Computed values

ordered Sn0.8Ge0.2Te (I4, No. 79) by DFT (r2SCAN) → formation energy from the elements -0.21 eV per atom
ScNbFeGe2 (C2/m) by r2SCAN+rVV10 → formation energy from the elements -0.45 eV per atom
Y4SnSbSeS (P2/m, No. 10) by hybrid DFT (HSE06) → formation energy from the elements -1.60 eV per atom
Y10CdAg (I4/mmm, No. 139) by r2SCAN+SOC → formation energy from the elements -0.08 eV per atom
La4Pd4Zn3Sn (Pm, No. 6) by rev-vdW-DF2 (remark: doubtful: it includes the strain energy of another functional's geometry) → formation energy from the elements -0.73 eV per atom
MgZr2Sn (I4/mmm, No. 139) by DFT (LDA) (remark: doubtful: it includes the strain energy of another functional's geometry) → formation energy from the elements -0.36 eV per atom
Ti6Sn2O (Fm-3m, No. 225) by DFT (LDA) (remark: doubtful: it includes the strain energy of another functional's geometry) → formation energy from the elements -0.98 eV per atom
CeNiSb2 (P4/nmm, No. 129) by SevenNet-0 (machine-learned potential) → formation energy from the elements -0.75 eV per atom
Pd2Au2Cu (C2/m, No. 12) by PET-OMat-S (machine-learned potential) → formation energy from the elements -0.11 eV per atom
HfTi2Te6 (P-31c, No. 163) by MS-B86bl (remark: doubtful: it includes the strain energy of another functional's geometry) → formation energy from the elements -0.75 eV per atom
GaAlNSb (Cc, No. 9) by optB88-vdW (remark: doubtful: it includes the strain energy of another functional's geometry) → formation energy from the elements -0.35 eV per atom
TiRuRhZn (F-43m) by PET-OMat-S (machine-learned potential) → formation energy from the elements -0.54 eV per atom
Y2Au2Sn (P4_2/mnm, No. 136) by DFT (r2SCAN) → formation energy from the elements -0.94 eV per atom
MgAgCu (P4/nmm, No. 129) by PET-MAD-S 1.6 (machine-learned potential) → formation energy from the elements -0.08 eV per atom
Ag6BiSbS4Se4 (P1, No. 1) by DFT-PBEsol → formation energy from the elements -0.05 eV per atom
Hf5NbFe4 (P4/mmm, No. 123) by hybrid DFT (HSE06) (remark: doubtful: it includes the strain energy of another functional's geometry) → formation energy from the elements 0.12 eV per atom
Zr2Sn3S5Se5 (Cm), sheet, 1 layer by r2SCAN+D3(BJ) → formation energy from the elements -0.87 eV per atom
Au4InSi (P-1, No. 2) by SG4 (remark: doubtful: it includes the strain energy of another functional's geometry) → formation energy from the elements -0.06 eV per atom
Rb2NaIrCl6 (P-3m1) by PET-OMAD-S+D3(BJ) (machine-learned potential) → formation energy from the elements -1.50 eV per atom
Mg4Bi3 (I-43d, No. 220) by DFT (LDA) (remark: doubtful: it includes the strain energy of another functional's geometry) → formation energy from the elements -0.22 eV per atom
HfZrS2Te2 (P2/m, No. 10), ultrathin sheet, 1L by r2SCAN+D3(BJ)-ATM → formation energy from the elements -1.36 eV per atom
AuAgCuIn (P3m1, No. 156) by DFT-PBEsol → formation energy from the elements 0.07 eV per atom
RbCdInI6 (P312, No. 149) by WC (remark: doubtful: it includes the strain energy of another functional's geometry) → formation energy from the elements -0.91 eV per atom
Ag3Cu2 (R-3m) by r2SCAN+D4 → formation energy from the elements 0.11 eV per atom
TaNbVN3 (P3m1, No. 156) by DFT (r2SCAN) → formation energy from the elements -1.32 eV per atom
Mg4NiAu2 (R-3m, No. 166) by hybrid DFT (HSE06) (remark: doubtful: it includes the strain energy of another functional's geometry) → formation energy from the elements -0.41 eV per atom
orthorhombic Bi2SiO5 (Cmc2_1, No. 36) by hybrid DFT (HSE06) → formation energy from the elements -1.88 eV per atom
Rh3Pt12Cu (P4/mmm, No. 123) by DFT (r2SCAN) → formation energy from the elements -0.04 eV per atom
YSiTe3 (P-31m) by r2SCAN+rVV10 (remark: doubtful: it includes the strain energy of another functional's geometry) → formation energy from the elements -0.91 eV per atom
In2Ga2S3Se3 (R3, No. 146) by DFT-PBEsol → formation energy from the elements -0.49 eV per atom
ordered Ca4Mg2.5Zn0.5 (Cmmm, No. 65) by DFT-PBEsol → formation energy from the elements -0.05 eV per atom
Sr2Pt2GaAl (Ibam) by r2SCAN+SOC (remark: doubtful: it includes the strain energy of another functional's geometry) → formation energy from the elements -0.89 eV per atom